Computed values

harmonic transition-state theory on RPBE//rev-vdW-DF2 run on the reaction Ti(NH)Cl2* → TiNCl2* + H* on N/Ti-terminated TiN(100) finished: base-10 logarithm of the forward reaction rate constant in s⁻¹ at 200 °C = -0.6, base-10 logarithm of the forward reaction rate constant in s⁻¹ at 300 °C = 1.7, base-10 logarithm of the forward reaction rate constant in s⁻¹ at 400 °C = 3.2, log10 of the site-normalized backward rate constant in s⁻¹ at unit coverages, 300 °C = 7.3
a collision-limit estimate on PBE0-D3(BJ) run on gas-phase reaction CdCl2 → CdCl + Cl (remark: not checked against measurements) finished: log10(k∞,max/s⁻¹) at 200 °C = -24.4, log10(k∞,max/s⁻¹) at 300 °C = -17.2, log10(k∞,max/s⁻¹) at 400 °C = -12.1
r2SCAN+rVV10 run on trimethylsilylated α-cristobalite SiO₂(101) (2.4 OSiMe3/nm², 2.4 OH/nm²), surface Si atom (bonded to O and 2 C, and to O of the adsorbate; 1.4 Å below the adsorbate-free surface's top heavy atom) beside reacted acetic acid (turned into C3H7O2 (with CH3 from the slab, on Si)), coverage 0.61 per nm² (remark: one of several forms of this termination; other products may be lower) finished: interatomic distance between bonded Si and O atoms = 1.63 Å, shortest Si–C bond length = 1.84 Å, max. Si-C bond distance = 1.85 Å, silicon–oxygen bond distance to the adsorbate = 1.65 Å
HISS run on aluminum nitride (AlN), aluminum vacancy, net spin 1 μB at charge -2 and 0 μB at charge -3, in a metastable form at charge -2 (remark: this method missed its lab check) finished: ε(2-/3-) − Ev = 3.33 eV, Ec − ε(2-/3-) = 3.29 eV
ωB97M-V//ωB97X-D3(BJ) run on gaseous Si2, name: disilicon finished: adiabatic ionization energy = 7.82 eV, AEA = 1.88 eV
HSE06 on r2SCAN geometries run on InP (F-43m) with 6.25% of the In atoms replaced by Cd (1.2×10²¹ cm⁻³), periodic array of neutral dopants, at the undoped r2SCAN+rVV10 lattice, no spin-orbit coupling (remark: not checked against measurements) finished: ΔE_VBM (doped minus undoped, host cores aligned) = 0.135 eV, VBM spectral weight = 97 %, Cd character at the top of the valence band = 3.1 %, CBM shift upon doping, with host-core alignment = 0.102 eV, spectral weight retained by the conduction band edge = 99 %, cadmium character of the conduction band edge = 1.7 %
HSE06-D3(BJ)//r2SCAN+rVV10 with a ωB97M-V cluster correction run on Si(110) with H termination away from the reaction site, reaction BH3(g) → BH2* + H* (dissociative adsorption) at two bonded surface atoms (bare Si and bare Si), 1.25 nm² cell (remark: r2SCAN+rVV10 missed its lab check on barriers; a higher saddle may lie on the way; the saddle covers only a later part of the step) finished: activation energy from the start of the reaction path = -0.01 eV, ETS − E(separated reactants) = -1.75 eV, Ea,rev = 0.37 eV
LAK ΔSCF on r2SCAN geometries run on amorphous InGaZnO₄, Zn atom (neighbours O at 1.96, 1.96 and 1.99 Å; H at 1.60 Å; nearest metal Ga at 2.91 Å; 1.6 Å from the defect) at an O vacancy holding two H (charge 0; as two H on metals; the missing O was bonded to 3 In and 1 Zn; nearest metals Zn at 1.9 Å, In at 2.2 Å, In at 2.2 Å, In at 2.3 Å and Zn at 3.0 Å) (remark: not checked against measurements; a learned potential made the glass) finished: ΔEB(Zn 2p) with respect to the pristine-film Zn average = 0.40 eV
rev-vdW-DF2//r2SCAN+rVV10 run on RuCp2 adsorbed on bare Ge(100), with buckled dimers (p(2×2)), coverage 0.78 per nm², intact (remark: the same calculation in r2SCAN+rVV10 missed its lab check; partly dissociated, with a bond stretched by over 18%) finished: electronic adsorption energy ΔE_ads, exothermic negative = -0.92 eV
r2SCAN meta-GGA run on amorphous In-Ga-Zn-O (In:Ga:Zn = 4:1:1), O atom (bonded to 4 In; 2.67 Å from the defect) at an O vacancy (charge +2; the missing O was bonded to 3 In and 1 Ga; nearest metals Ga at 2.1 Å, In at 2.5 Å, In at 2.5 Å, In at 2.6 Å and Zn at 2.8 Å) (remark: not checked against measurements; a learned potential made the glass; without the cell's charged background, about 0.2 eV higher per unit of positive charge; with the core hole its sign may differ) finished: initial-state O 1s core-level shift (CLS) from the mean O binding energy in the defect-free film = 0.43 eV, O 1s binding energy shift in the initial-state approximation, relative to the same atom without the defect = 0.60 eV
r2SCAN meta-GGA run on zinc-blende Si₀.₅Ge₀.₅, palladium interstitial, an ordered alloy, in the lowest form on its migration path (remark: not checked against measurements) finished: relaxation volume of the defect with charge 0 = 10.3 Å^3
r2SCAN on r2SCAN+rVV10 geometries run on half-monolayer (2×1) phase of O in triply coordinated sites on Mo(110), surface Mo atom (bonded to O and 10 Mo, and to I of the adsorbate; 1.1 Å below the adsorbate-free surface's top heavy atom) beside intact adsorbed EtI, coverage 0.89 per nm² finished: ground-state Bader charge of Mo = 0.41 e, Bader atomic charge q(Mo) in the core-hole final state, hole charge counted = -0.03 e
DD-RSH-CAM run on zirconia (ZrO₂) [Pca2₁], cerium atom occupying a zirconium lattice site (remark: the carriers may be the host's own; a charge may not be stable; not checked against measurements) finished: most positive stable charge = 2 e, q_min (lowest stable charge state) = -3 e
B2GP-PLYP-D3(BJ)//ωB97X-D3(BJ) run on the gas-phase dissociative ionization e⁻ + Ru(CO)4(NH3) → Ru(CO)3(NH3)⁺ + CO + 2 e⁻ (remark: not checked against measurements) finished: Eth (thermochemical, 0 K) = 8.32 eV
PBE0-D3(BJ)//ωB97X-D3(BJ) run on the gas-phase dissociative ionization e⁻ + PdCp(OH) → PdCp + OH⁺ + 2 e⁻ (remark: not checked against measurements; a ground state's spin is unsure; a structure keeps a stray imaginary mode) finished: Eth (thermochemical, 0 K) = 15.66 eV
r2SCAN meta-GGA run on amorphous In-Ga-O with In:Ga = 1:5, Ga atom (bonded to 4 O; 2.65 Å from the defect) at an O vacancy (charge +2; the missing O was bonded to 3 Ga; nearest metals Ga at 2.1 Å, Ga at 2.6 Å, Ga at 2.7 Å, Ga at 3.1 Å and Ga at 3.4 Å) (remark: not checked against measurements; a learned potential made the glass; includes a lasting rearrangement of the glass; without the cell's charged background, about 0.2 eV higher per unit of positive charge; with the core hole its sign may differ) finished: initial-state Ga 1s core-level shift (CLS) from the mean Ga binding energy in the defect-free film = 0.30 eV, Ga 1s binding energy shift in the initial-state approximation, relative to the same atom without the defect = 0.06 eV
RPBE run on 4-atom molybdenum cluster adsorbed on θ-TaN(0001) whose next N sites are all filled by NH, unreacted with the surface (remark: the same calculation in r2SCAN+rVV10 missed its lab check; rests on an intact structure that is metastable against reacting with the surface; an idealized termination) finished: energy of the heaped or upright form less the flat-lying form = -2.83 eV
ωB97M-V//r2SCAN+rVV10 run on non-crystalline Si₃N₄ with 4.3 surface NH₂ and 4.3 surface NH per square nanometer, reaction N-H* + Mo(MeCp)(CO)2(NO) → N-Mo(CO)2(NO)* + MeCpH (Mo(MeCp)(CO)2(NO) = dicarbonyl(methylcyclopentadienyl)(nitrosyl)molybdenum), 1.16 nm² cell (remark: not checked against measurements; its edge-sharing tetrahedra may be unusually reactive; one patch of a glass that a learned potential made; the slab has a lower form) finished: ΔEr for forming the adsorbed products from the non-interacting reactants = 0.34 eV, reaction energy from the separated reactants to the separated products = 0.87 eV, overall reaction energy, separated reactants to separated products (annealed surface) = 0.45 eV, product desorption energy = 0.53 eV
optB88-vdW//rev-vdW-DF2 run on Zn(hfac) adsorbed on Ru(0001), hfac: hexafluoroacetylacetonate (remark: the same calculation in rev-vdW-DF2 missed its lab check; some starts fell apart, so it may be short-lived) finished: formation energy referenced to solid Zn and gas-phase H₂O, CH₄, HF and H₂ = 6.93 eV
LDA on r2SCAN+rVV10 geometries run on slab model of the orthorhombic Pca21 HfO₂ (011) surface (free-standing, 8 cation layers), polar axis c, with 4 H2O taken up on each face and 1 × (H⁺ taken off on the positive face and H⁺ added on the negative face) per 37 Å² cell (remark: not checked against measurements; rough, as the bare film leaves this phase) finished: energy change per cell on H₂O uptake, relative to the bare film (negative if favourable) = -12.172 eV
r2SCAN on PBEsol geometries run on cobalt disilicide (CoSi₂) [Fm3̄m], randomly distributed B_Si substitutional defects, 12.1 per 100 lattice sites, or 18% of the Si sites (remark: many defects may have changed form on relaxing) finished: approximate percentage of the projected density of states at EF on Co atoms = 80 %, approximate percentage of the projected density of states at EF on Si atoms = 16 %, approximate percentage of the projected density of states at EF on B atoms = 4 %
r2SCAN meta-GGA run on polar orthorhombic (Pca21) Hf0.5Zr0.5O2 with Ba on 3.12% of the cation sites and compensating vacancies on 1.56% of the O sites, (111) film at +2% biaxial strain, one quasi-random Zr16Hf15BaO63 cell, single domain, axis 1 the long one and 3 along the polarization as counted from fluorite (remark: not checked against measurements) finished: clamped-film piezoelectric coefficient d33,f along the film normal = -2.28 pm/V
r2SCAN+rVV10 run on Si₂Cl₆(ads) on clean Co(0001), coverage 1.19 per nm², intact (remark: at best metastable, as a reacted form is lower in r2SCAN+rVV10) finished: shortest nonbonded Cl···Co distance between adsorbate Cl and surface Co = 3.18 Å, maximum change in Si–Si bond length upon adsorption = 0.036 Å, largest Δr(Si–Cl) upon adsorption = 0.007 Å
ωB97M-V without VV10//ωB97X-D3(BJ) run on gaseous IrMe(CO), name: carbonyl(methyl)iridium (remark: not checked against measurements) finished: static electronic polarizability (αxx + αyy + αzz)/3 = 10.5 Å^3
ωB97M-V/SMD//B3LYP-D4 with no outer waters run on CN⁻ in aqueous solution, singlet; ligand, in any protonation state: cyanide finished: HOMO energy = -9.935 eV, orbital energy of the possibly diffuse LUMO = 2.224 eV, solvation energy ΔE_solv in implicit solvent = -266.2 kJ/mol, dipole moment μ about the centre of mass = 0.54 D
RPBE//rev-vdW-DF2 run on O transfer to the surface (RuO₄* → RuO₃* + O*) on the Al-terminated RuAl(100) slab with a preadsorbed Ru layer of 22.3 atoms nm⁻², 1.07 nm² cell (remark: the surface itself rearranges; the layer rearranges into a lower form than its reference; the layer is metastable) finished: transition-state energy relative to the gas-phase reactant = -5.16 eV, difference in gas-referenced transition-state energy between the covered and clean surfaces (covered − clean) = 0.35 eV
CCSD(T)//ωB97X-D3(BJ) run on gaseous IrO2H2, name: dihydridodioxoiridium (remark: not checked against measurements; a ground state's spin is unsure) finished: AEA = 1.75 eV
ωB97X-D3(BJ) run on gaseous MoCl4I, name: tetrachloroiodomolybdenum finished: ∠(Cl–Mo–I)_max = 117 degrees
r2SCAN meta-GGA run on wurtzite GaN with Li on 8.33% of the cation sites and Hf on 16.7% of the cation sites, stress-free, one quasi-random Ga36Hf8Li4N48 cell, single domain (remark: the same calculation in r2SCAN+rVV10 missed its lab check) finished: piezoelectric charge coefficient (d33) = 8.1 pm/V, piezoelectric charge coefficient (d31) = -3.0 pm/V, piezoelectric charge coefficient (d15) = -3.3 pm/V, d33,f (clamped film, along c) = 5.69 pm/V
r2SCAN meta-GGA run on amorphous In-Ga-Zn-O (In:Ga:Zn = 1:3:2), O atom (bonded to 1 In, 2 Ga and 1 Zn at 1.94 to 2.10 Å), defect-free, quenched sample 3 (remark: such values missed their lab check; a learned potential made the glass) finished: C_Q(¹⁷O) = -1.80 MHz, EFG asymmetry parameter η = 0.77
HSE06 hybrid DFT run on CuAu-I ordered In₀.₅Ga₀.₅As, carbon atom occupying an arsenic lattice site, an ordered alloy, in its lowest form at each charge (remark: not checked against measurements) finished: lowest diagonal component of the elastic dipole tensor in its principal axes, for charge state -1 and a Fermi level at the valence band edge (positive if it swells the crystal) = -13.9 eV, elastic dipole tensor, middle principal component, q = -1, EF at VBM, positive if the defect expands the lattice = -11.7 eV, largest principal value of the elastic dipole tensor in charge state -1 with the Fermi level at the VBM (positive for lattice expansion) = -10.3 eV
ωB97X-D3(BJ) run on gaseous TaCpCl4, name: tetrachloro(cyclopentadienyl)tantalum finished: widest Cl-Ta-Cp bond angle = 110 degrees